First-principles data

Compound; Space group; Method; Nd phonon band center [cm⁻¹]; Ho phonon band center [cm⁻¹]; S phonon band center [cm⁻¹]
NdHo3S6; P21/m; r2SCAN meta-GGA; 110; 107; 236